Computed values

Hf$_2$CBi(11$\bar{2}$0) surface [P6$_3$/mmc, #194], 8.5 Å film by SOGGA -> work function Φ 4.03 eV
LaScNi$_2$Ga$_2$(10$\bar{1}$0) surface [P$\bar{3}$m1, #164], 3.7 Å film by r²SCAN -> work function Φ 4.37 eV
Mn$_2$ZrGe$_2$(100) surface [I4/mmm, #139], 7.5 Å film by HSE -> work function Φ 4.36 eV
Hf$_2$Ni$_2$Sn(100) surface [P4$_2$/mnm, #136], 14.0 Å film by HSE -> work function Φ 3.79 eV
VRh$_5$(010) surface [Cmmm, #65], 16.9 Å film by HSE -> work function Φ 4.64 eV
Mg$_4$CuZn(100) surface [I422, #97], 13.1 Å film by HSE -> work function Φ 3.45 eV
GdLa2O3, (10-10) film, about 9 Å thick (on the ordered crystal's own axes), with Y for the outermost La by r²SCAN -> work function Φ 3.43 eV
La$_3$Bi$_2$Te(001) surface [Immm, #71], 13.8 Å film by r2SCAN+D3(BJ)-ATM+SOC -> work function Φ 3.28 eV
Co$_5$Ni$_2$, film with its surfaces parallel to the (001) planes, about 11 Å thick ({210} on the underlying cubic axes), with Ru for the outermost Co by r²SCAN -> work function Φ 4.16 eV
SrCa$_2$Au$_3$(101) surface [P4/mmm, #123], 13.8 Å film by WC -> work function Φ 2.25 eV
Ca$_4$AgCuN$_2$(110) surface [Amm2, #38], 4.3 Å film by GGA-PBEsol -> work function Φ 3.41 eV
WOF3, sheet by HSE -> work function Φ 5.21 eV
ordered ZrIn$_{0.5}$Al$_{0.5}$(100) surface [I4/mmm, #139], 6.5 Å film by GGA-PBEsol -> work function Φ 3.87 eV
Ca$_3$PdIn$_3$Ge$_2$(10$\bar{1}$0) surface [P$\bar{6}$2m, #189], 12.6 Å film by r²SCAN -> work function Φ 3.23 eV
Ta$_3$Te$_2$ [I4/mmm, #139], nanosheet, 1 layer by rev-vdW-DF2 (remark: doubtful) -> work function Φ 3.73 eV
Ca$_2$BiS(11$\bar{2}$0) surface [R$\bar{3}$m, #166], 6.0 Å film by HSE -> work function Φ 2.26 eV
FeCo3Pt [P21/m], (010) surface, 3.6 Å film by EV93 -> work function Φ 4.03 eV
MgRh2Al [P4/mmm], (110) surface, 6.4 Å film by r²SCAN -> work function Φ 4.46 eV
La2CuSi2 [C2/m], (010) surface, 4.2 Å film by r²SCAN -> work function Φ 2.49 eV
Ti$_4$TaRu(110) surface [C2/m, #12], 11.6 Å film by r²SCAN -> work function Φ 3.41 eV
rutile MoO$_2$(101) surface [P4$_2$/mnm, #136], 7.8 Å film by GGA-PBEsol (remark: doubtful) -> work function Φ 4.01 eV [experimental value: MoO2 (P21/c): work function = 5.9 eV (photoemission spectroscopy)]
PtNi3 [R-3m], (11-20) surface, 5.2 Å film by BEEF-vdW -> work function Φ 4.96 eV
LaAu$_2$AgAl$_2$(11$\bar{2}$0) surface [P$\bar{3}$m1, #164], 11.0 Å film by r2SCAN+SOC -> work function Φ 4.02 eV
WSi$_2$C$_3$(100) surface [I$\bar{4}$m2, #119], 6.2 Å film by r²SCAN -> work function Φ 5.09 eV
ScTeSe(010) surface [Cmcm, #63], 14.5 Å film by SOGGA -> work function Φ 6.02 eV
Zr$_3$CoAl$_3$Sn$_2$(10$\bar{1}$0) surface [P$\bar{6}$2m, #189], 6.0 Å film by HSE -> work function Φ 3.73 eV
VCr$_5$(100) surface [Cmmm, #65], 12.0 Å film by r²SCAN -> work function Φ 4.86 eV
Ni3ZnAl2 [P4/mmm], (110) surface, 8.1 Å film by LDA -> work function Φ 4.90 eV
MgPt2Si2 [C2/m], (010) surface, 13.7 Å film by WC -> work function Φ 4.50 eV
SrAg$_2$Zn(11$\bar{2}$0) surface [R3m, #160], 9.1 Å film by LDA -> work function Φ 3.43 eV
paramontroseite VO$_2$(100) surface [Pnma, #62], 18.5 Å film by r2SCAN+rVV10 -> work function Φ 5.97 eV [experimental value: VO2 (P21/c): work function = 4.81 eV]
NbW$_4$Mo$_2$(010) surface [Fmm2, #42], 8.9 Å film by GGA-PBEsol -> work function Φ 4.78 eV